Calculations on an In atom (with a share of the trapped electrons; neighbours O at 2.08, 2.26, 2.27 and 2.49 Å; nearest metal Ga at 2.61 Å; 1.78 Å from the defect) at an O vacancy (charge 0; the missing O was bonded to 1 In, 1 Ga and 1 Zn; nearest metals Ga at 1.5 Å, Zn at 1.8 Å, In at 1.8 Å, In at 3.4 Å and Zn at 3.4 Å) in a-InGaZnO4 model prepared by cooling at 3 K/ps with LAK on r2SCAN geometries (remark: such values missed their lab check, which had only other elements; a learned potential made the glass) yield a ¹¹⁵In quadrupolar coupling constant C_Q of -418 MHz and a η_Q of 0.66.
Calculations on the gas-phase reaction BFCl2 → BCl2 + F with ωB97M-V//PBE0-D3(BJ) (remark: not checked against measurements) yield a bond-breaking enthalpy at 298 K of 695.8 kJ mol⁻¹, a ΔG (298 K, 1 bar) of 654 kJ mol⁻¹, a ΔG (500 K, 1 bar) of 625 kJ mol⁻¹ and a ΔG (700 K, 1 bar) of 595 kJ mol⁻¹.
With LAK on r2SCAN geometries, we obtain for an In atom (bonded to 6 O; 3.24 Å from the defect) at an O vacancy holding one H (charge +1; as H on metal; the missing O was bonded to 3 In and 1 Ga; nearest metals Ga at 1.8 Å, In at 2.2 Å, In at 2.3 Å, In at 2.3 Å and In at 3.4 Å) in amorphous multicomponent oxide with In, Ga and Zn cations in a mole ratio of 5:1:3 (remark: such values missed their lab check, which had only other elements; a learned potential made the glass) a ¹¹⁵In quadrupolar coupling constant C_Q of 250 MHz.
Calculations on Cr on Si's site in beta-Si3N4 (P63/m) (charge +1, spin 1/2, about Cs symmetry, nucleus: Si with 4 N at 1.72 to 1.76 Å, 3.04 Å from the atom with the most spin, mean of 3 alike) with hybrid DFT (HSE06) yield a local spin population from Voronoi analysis of 0.006 electrons, an atomic s spin population ρ_s (PAW sphere) of 0.002 electrons and a p-projected spin magnetization within the atom's PAW sphere of 0.004 electrons.
Calculations on the ionization of [Ga(H2PO4)(H2O)5]²⁺ in water to H⁺ and the conjugate base [Ga(H2PO4)(OH)(H2O)4]⁺ (ligand, in any protonation state: phosphate) with ωB97M-V/SMD//B3LYP-D4 with no outer waters and a literature proton hydration energy (remark: this method missed its lab check; the method's mean absolute error on like measurements is 4.1 log units) yield an acidity constant pK_a at 25 °C of -2.1 and a standard Gibbs free energy of reaction at 25 °C of -12.2 kJ mol⁻¹.
Calculations on CH2C(O)CHCC(C)CC* + O* -> CHC(O)CHCC(C)CC* + OH* on Ru (10-11) with harmonic transition-state theory on r2SCAN+rVV10//rev-vdW-DF2 (remark: the same calculation in rev-vdW-DF2 missed its lab check on barriers) yield a log10 of the forward rate constant in s⁻¹ at 200 °C, per site at unit coverages of 0.7, a log10 of the forward rate constant in s⁻¹ at 300 °C, per site at unit coverages of 2.8, a log10 of the forward rate constant in s⁻¹ at 400 °C, per site at unit coverages of 4.3 and a log10 of the reverse rate constant in s⁻¹ at 300 °C, per site at unit coverages of 6.2.
With scalar-relativistic r2SCAN, we obtain for an isolated neutral Cs–Au atom pair (lowest-energy spin-unrestricted solution found) an expectation value of S² at a separation of 0.9 Å of 0.00, an expectation value of S² at a separation of 1 Å of 0.00, an expectation value of S² at a separation of 1.1 Å of 0.00, an expectation value of S² at a separation of 1.2 Å of 0.00, an expectation value of S² at a separation of 1.3 Å of 0.00 and an expectation value of S² at a separation of 1.4 Å of 0.00.
With optB88-vdW//rev-vdW-DF2, we obtain for N(CH3)2-precovered Mo(110) (2.7 N(CH3)2 per nm²) with adsorbed H2 (1.12 nm² of surface per periodic cell) (remark: the same calculation in rev-vdW-DF2 missed its lab check on clean surfaces; an adsorbed state may be short-lived) an adsorbate binding energy (negative = attractive) of -0.35 eV.
Calculations on phosphorus replacing aluminum at a Σ5 (310)[001] symmetrical tilt boundary in CsCl-structured NiAl (areal solute density 3.86 atoms/nm²) with PBEsol + Landauer transport (remark: the same calculation in r2SCAN missed its lab check on pure metals' clean boundaries; the solute changed the boundary's structure; may not be converged) yield a solute-induced increase in specific grain boundary resistance of 0.375 fΩ m², an areal resistance of 0.931 fΩ m², a mean electron reflection probability of 48.3 % and a ballistic Landauer conductance per unit area of 0.5194 ×10¹⁵ S/m².
With PW6B95-D3(BJ)//ωB97X-D3(BJ), we obtain for the gas-phase reaction Ru(C2H5)Cp(CO)2 + cyclo[OSiH2OSiH2OSiH2OSiH2] → Ru(OSiH2OSiH2OSiH2OSiH2CH2CH3)Cp(CO)2 (second reactant: a molecular model of a siloxane ring of four Si; surface modeled: silica) (remark: not checked against measurements) a reaction enthalpy ΔH_r (298 K) of 80.5 kJ mol⁻¹.
With PBE0-D3(BJ)//ωB97X-D3(BJ), we obtain for the electron-induced heterolytic cleavage MoSF4 → MoSF3⁺ + F⁻ in the gas phase (remark: not checked against measurements) a thermochemical threshold E_th(0 K) of 9.67 eV.
Calculations on CH3 adsorbed on Al-terminated γ-TiAl(110) with detailed balance with unit sticking on r2SCAN+rVV10//rev-vdW-DF2 (remark: the same calculation in rev-vdW-DF2 missed its lab check on binding energies; the slab's lower magnetic state isn't used) yield a log10(k_des/s⁻¹) at 200 °C of -1.6, a log10(k_des/s⁻¹) at 300 °C of 1.3 and a log10(k_des/s⁻¹) at 400 °C of 3.3.
Calculations on gaseous HfFCl3 (name: trichlorofluorohafnium) with r2SCAN-D4//ωB97X-D3(BJ) (remark: not checked against measurements) yield a VIE of 11.35 eV, an adiabatic ionisation potential (AIP) of 11.29 eV, an EA (vertical) of 0.27 eV, an EA (adiabatic) of 0.99 eV and a first VDE of the corresponding monoanion of 2.38 eV.
Calculations on SrTiO3 (perovskite, 4 f.u. cell, 1 Mg in place of Ti, 2 La in place of Sr) (lowest-energy configuration found, zero stress, space group P1, pseudocubic axes with a ≤ b ≤ c) with r2SCAN+rVV10 (remark: this method missed its lab check; the cell is polar, so this may be a frozen ferroelectric's response; omits the quantum motion that keeps real SrTiO3 non-polar) yield a wavenumber of the soft transverse optical phonon polarised along a of 69 1/cm, a b-axis soft-mode frequency of 149 1/cm, a c-axis soft-mode frequency of 101 1/cm, a soft-mode fraction of the ionic dielectric constant along a of 0.11, a b-axis soft-mode contribution normalized to the b-axis ionic dielectric constant of 0.40 and a soft-mode dielectric strength normalised to the sum over all polar phonons (E ∥ c) of 0.54.
Calculations on Au_2/m-HfO2(-111) (clean surface) (unreacted adsorbed state) with DFT (PBEsol) (remark: the same calculation in r2SCAN+rVV10 missed its lab check) yield an energy of the heaped or upright form less the flat-lying form of 0.57 eV.
Calculations on an isolated pair of neutral Mo and Au atoms (lowest electronic state found, classical scattering by the repulsive part of the potential, by centre-of-mass energy) with scalar-relativistic LDA (remark: not checked against measurements) yield a momentum-transfer cross section at 100 eV of 5.14 Å², a momentum-transfer cross section at 300 eV of 3.40 Å², a momentum-transfer cross section at 1000 eV of 2.01 Å² and a momentum-transfer cross section at 3000 eV of 1.13 Å².
With HISS + transition-state theory with a kT/h prefactor, we obtain for an O vacancy near the interface of amorphous SiO2 on monolayer MoS2 (2.5 Å into the amorphous SiO2 from interface 1, total charge 0, reaction: Si-Si + H2 → Si-H + H-Si) (remark: one path at one site in one model; an end point may not be fully relaxed; not checked against measurements) a log10(k_f/s⁻¹) with zero-point energy correction at 125 °C of -14.6, a log10(k_f/s⁻¹) with zero-point energy correction at 400 °C of -3.2, a decadic logarithm of the ZPVE-corrected rate constant of the reverse reaction in s⁻¹ at 125 °C of -33.8 and a decadic logarithm of the ZPVE-corrected rate constant of the reverse reaction in s⁻¹ at 400 °C of -14.5.
Calculations on the reaction O-H* + MoO2Cl2 → O-MoO2Cl* + HCl at a full inhibitor layer of chlorotrimethylsilane (bound by SiMe3Cl + H* → SiC3H9* + HCl; 2.7 per nm²), less one molecule per cell, on amorphous Al2O3 with 7.2 OH per nm² (1.11 nm² cell, gas at 10 Pa) with transition-state theory on rev-vdW-DF2//r2SCAN+rVV10 (remark: not checked against measurements; one patch of a glass that a learned potential made; the slab has a lower form; with estimated vibrations) yield an Arrhenius activation energy of the reaction from the adsorbed state at 400 °C of 1.03 eV, a log10 of the rate constant from the adsorbed state in s⁻¹ at 400 °C of 5.5, a log10 of the back-reaction rate constant in s⁻¹ at 400 °C of 8.5 and a log10 of the reaction probability at 400 °C of -5.6.
Calculations on the dissociation of adsorbed AlFI2 into adsorbed AlFI and I on the Al/Rh-terminated RhAl(110) surface with rev-vdW-DF2 (remark: this method missed its lab check) yield a transition-state level on the energy profile, with the gas-phase reactant as zero of -2.95 eV.
Calculations on anatase-phase TiO2 in which 1 Al and 1 Sb replace Ti atoms in a cell of 16 formula units (lowest-energy config. found, stress = 0, s.g. Pmm2) with r2SCAN+rVV10 (remark: not checked against measurements) yield an Al effective coordination number of 6, a largest Al displacement magnitude u_max from ideal positions of 0.03 Å, an average length of the bonds to antimony of 1.967 Å, a min. Sb bond length of 1.959 Å, a Sb effective coordination number of 6 and a largest Sb displacement magnitude u_max from ideal positions of 0.01 Å.
Calculations on the band of the symmetric C-H stretch of CH3 bonded to Si (9 modes per cell) on CH3-modified Si(111) with one Si–CH3 bond at every surface Si atom (cell covering 1.2 square nanometres) with DFT (PBEsol) yield a harmonic vibrational frequency (intensity-weighted average) of 2943 1/cm.
With r2SCAN+rVV10, we obtain for the band of the rock of SiH3 bonded to Si (mixed with the motion of the slab's own bonds; 4 modes per cell) at the reacting site after the step Si2H6(g) → SiH3* + SiH3* (at the two atoms of one dimer (bare Si and bare Si)) on otherwise H-saturated 2×1 Si0.25Ge0.75(001) surface (cell covering 2.5 square nanometres) (remark: the product may have lower forms) a contribution of the assigned motion to the band of 77 %.
Calculations on CH2CHCHCH adsorbed on Rh(111) with rev-vdW-DF2 yield a shortest C-Rh distance (adsorbate C, surface Rh) of 2.03 Å, a C–H bond length in the adsorbate of 1.10 Å and a maximum C–C bond distance in the adsorbate of 1.46 Å.
Calculations on Ta(NH)Br2* → TaBr2* + NH* on the N-terminated ε-TaN(10-11) surface with r2SCAN+rVV10//rev-vdW-DF2 (remark: this method puts whole depositions too far uphill) yield a reaction energy with each species adsorbed separately of 0.59 eV.
With ωB97M-V//ωB97X-D3(BJ), we obtain for gaseous W(CO)(PH3) (name: carbonyl(phosphine)tungsten) a cation energy change on optimisation from the neutral molecule's geometry of -0.55 eV.
With DFT (r2SCAN), we obtain for Ir (Fm-3m) a bulk DOS at the Fermi level of 0.876 states/(eV atom).
Calculations on an isolated neutral Mg–Co atom pair (lowest of the calculated electronic states) with scalar-relativistic r2SCAN yield a highest occupied molecular orbital energy at a separation of 0.45 Å of -4.76 eV, a highest occupied molecular orbital energy at a separation of 0.5 Å of -4.35 eV, a highest occupied molecular orbital energy at a separation of 0.6 Å of -3.88 eV, a highest occupied molecular orbital energy at a separation of 0.7 Å of -3.62 eV, a highest occupied molecular orbital energy at a separation of 0.8 Å of -3.28 eV and a highest occupied molecular orbital energy at a separation of 0.9 Å of -3.08 eV.
Calculations on a Nb-on-Si substitution in α-quartz SiO2 (charge -1, spin 1, about C2 symmetry, nucleus: O with 2 Si at 1.60 to 1.63 Å, 3.52 Å from the atom with the most spin, mean of 2 alike) with r2SCAN on HSE06 geometries (remark: in a test radical the isotropic part was over 25% off the all-electron value) yield a ¹⁷O isotropic hyperfine coupling constant of -4.46 MHz and an anisotropic part b of the ¹⁷O hyperfine interaction (A∥ = a_iso + 2b) of -0.37 MHz.
Calculations on gaseous ZnMe2(PH3)⁺ (doublet, cation of: dimethyl(phosphine)zinc) with ωB97X-D3(BJ) yield a vibrational zero-point energy of 2.623 eV.
Calculations on an isolated neutral Na–Hg atom pair (lowest state found, φ defined by V(r) = (Z_1Z_2e²/4πε_0r)φ(r)) with scalar-relativistic r2SCAN (remark: not checked against measurements) yield a Coulomb screening function at an internuclear distance of 2 Å of 0.000399, a Coulomb screening function at an internuclear distance of 2.2 Å of 0.000204, a Coulomb screening function at an internuclear distance of 2.4 Å of 9.04e-05, a Coulomb screening function at an internuclear distance of 2.6 Å of 2.52e-05, a Coulomb screening function at an internuclear distance of 2.8 Å of -1.06e-05 and a Coulomb screening function at an internuclear distance of 3 Å of -2.89e-05.
With r2SCAN+rVV10, we obtain for the reaction HfCl4 → HfCl3* + Cl* at a full inhibitor layer of (dimethylamino)trimethylsilane (bound by SiMe3(NMe2) → SiC5H14N* + ½ H2; 2.0 per nm²) on clean (100) surface of copper (cell footprint 1.01 nm²) (remark: the inhibitors move aside, over an unknown barrier) a partial charge of the reacting Cu atom at the transition state from Bader analysis of 0.16 e, a partial charge of the reacting Hf atom at the transition state from Bader analysis of 2.25 e and a partial charge of the reacting Cl atom at the transition state from Bader analysis of -0.63 e.
Calculations on an In atom (neighbours O at 2.13, 2.16, 2.19, 2.22 and 2.24 Å; H at 1.94 Å; nearest metal In at 3.18 Å; 1.94 Å from the defect) at an O vacancy holding two H (charge 0; as two H on metals; the missing O was bonded to 3 In and 1 Zn; nearest metals In at 2.1 Å, In at 2.2 Å, Zn at 2.3 Å, In at 3.1 Å and In at 3.2 Å) in amorphous In-Ga-Zn oxide (In:Ga:Zn = 10:1:1) with HSE06 on r2SCAN geometries (remark: such values missed their lab check, which had only other elements; a learned potential made the glass; the sign means little, as η is near 1) yield a ¹¹⁵In quadrupolar coupling constant C_Q of -123 MHz and a η_Q of 0.89.